HSE06 hybrid DFT run on Ag4CuIn (110) surface in P4/mmm, 6.3 Å slab (remark: doubtful) finished: average DOS within approximately ±0.2 eV of the Fermi level = 0.392 states/eV per atom
PET-OMAD-S (machine-learned potential) run on Hf4C2AsSe in P-6m2 (remark: without LO-TO splitting) finished: highest Γ-point phonon frequency = 553 cm-1
BLYP run on InAl2BP4 in R3m, neutral interstitial O, vs. pure elements, 32 atoms/cell (remark: doubtful: it includes the strain energy of another functional's geometry) finished: defect formation energy = -3.42 eV
BEEF-vdW run on ZnSnGe2O7 in C2, Al substituting for Sn, 1 in 4 finished: net spin magnetic moment per cell = 0.998 μB, highest spin moment of any atom = 0.104 μB
DFT (PBEsol) run on C-type Gd2O3, Lu substitutional on Gd (site 1 of 2), 1 of 16 replaced finished: net spin magnetic moment per cell = 105 μB, highest spin moment of any atom = 6.852 μB
r2SCAN meta-GGA run on Mg4SbAsN in Cmcm finished: formation energy from the elements = -0.65 eV/atom
HSE06 hybrid DFT run on Ga5AlSb6 in Pmm2, In substitutional on Ga (site 2 of 3), 1 of 10 replaced finished: energy of substitution = 0.14 eV
HSE06 hybrid DFT run on orthorhombic CsH2AsO4 finished: calculated energy gap = 6.00 eV